Computed values

Q: What does HSE06 with independent particles give for tetragonal CuKO (I4/mmm, No. 139)?
A: The Abbe number νd calculated with HSE06 bands is 11.7, the electronic dielectric constant ε∞ (HSE06, IPA) is 3.32 and the α_HSE06(193 nm) is 39.39 per μm.